Sn3Ge4 [P-1, No. 2], Sb(Sn) defect (site 3 of 3), substituted fraction x = 1/12
functional: HSE06 hybrid DFT
remark: doubtful: it includes the strain energy of another functional's geometry
ΔE_sub: 0.64 eV

(100) Cs2MoOF5 surface [I4mm, No. 107], film thickness 12.9 Å
functional: DFT-LDA
magnetization M: 0.11 μB/atom

(100) CeCoGe surface [P4/nmm, No. 129], film thickness 4.1 Å
functional: r2SCAN meta-GGA
electron work function: 2.89 eV

A15 V3Ge [Pm-3n, No. 223], neutral v(Ge) defect, in the vanadium-rich limit, using a cell of 32 atoms
functional: HSE06 hybrid DFT
remark: doubtful: it includes the strain energy of another functional's geometry
formation energy: 3.66 eV